MGGAC run on VSn2S5Se [Cm], 2D sheet, 1 layer (remark: doubtful) finished: electron affinity = 6.51 eV
HSE06 run on SrAg2GeS4 [I222], (001) surface, 11.4 Å film finished: electron affinity = 3.53 eV
WC run on Ga4Se3Te3 [Cm], (010) face, 4.0 Å film finished: electron affinity = 3.72 eV
r2SCAN run on Pb3Sn2S2Se3 [R3m], (11-20) face, 8.4 Å film (remark: doubtful: the cells may differ in a second way, such as a distortion that only some of them made, so their differences needn't come from the stated change) finished: electron affinity = 3.32 eV
LDA run on CsBH4 [F-43m], (001) face, 10.8 Å film finished: electron affinity = 1.32 eV
HSE06 run on Rb2HOCl [P21/m], (100) face, 12.5 Å film finished: electron affinity = 0.72 eV
OFR2 run on CdO [I4/mcm], (110) face, 10.8 Å film finished: electron affinity = 4.67 eV
HSE06 run on In4AlN5 [Cm], (010) face, 3.4 Å film (remark: doubtful: the cells may differ in a second way, such as a distortion that only some of them made, so their differences needn't come from the stated change) finished: electron affinity = 3.62 eV
HISS run on ZnBi2F12, sheet finished: electron affinity = 7.78 eV
PBEsol run on RbNaPb2As2 [P3m1], (11-20) face, 8.5 Å film finished: electron affinity = 3.07 eV
HSE06+D3(BJ) run on Zr2Sn3S5Se5 [Cm], 2D sheet, 1 layer finished: electron affinity = 5.71 eV
HISS run on Cs2InCrI6 [Fm-3m], (110) surface, 8.3 Å film (remark: not the ground state; doubtful: the k-mesh, or the interpolation on it, may be too coarse) finished: electron affinity = 4.61 eV